Computed values

DFT (PBEsol) gives Ga4N3 (C2/m, No. 12) (carriers: holes, per-atom: 0.05) a superconducting temperature with 0.05 holes per atom of 4.3 K, a superconducting temperature by anisotropic theory with 0.05 holes per atom of 4.2 K, an electron-phonon coupling λ with 0.05 holes per atom of 0.57 and a logarithmic mean energy of the phonons that couple with 0.05 holes per atom of 20.8 meV.